| Formula | Case | Theory | Remark | Ionisation energy of occupied level 13, counted from the highest, degenerate levels grouped [eV] | Ionisation energy of occupied level 14, counted from the highest, degenerate levels grouped [eV] | Ionisation energy of occupied level 15, counted from the highest, degenerate levels grouped [eV] | Ionisation energy of occupied level 16, counted from the highest, degenerate levels grouped [eV] | Ionisation energy of occupied level 17, counted from the highest, degenerate levels grouped [eV] |
|---|---|---|---|---|---|---|---|---|
| gaseous Fe(CO)4 | name: tetracarbonyliron | G0W0@ωB97X-D3(BJ)//ωB97X-D3(BJ) | not checked against measurements; a ground state's spin is unsure | 16.7 | 18.9 | 19.3 | 19.5 | 35.0 |
| gaseous MoCl2(OH) | name: dichloro(hydroxo)molybdenum | G0W0@ωB97X-D3(BJ)//ωB97X-D3(BJ) | not checked against measurements | 13.9 | 14.0 | 17.7 | 24.6 | 31.3 |